| Crystal | Space group | Method | Result |
|---|---|---|---|
| BaLi₂Se₂ | I4/mmm, no. 139 | DFT (PBEsol) | computed band gap 1.55 eV |
| GdFe₈AsP₄ | Pmmn, no. 59 | PBE+U | volume 12.6 Å³/atom |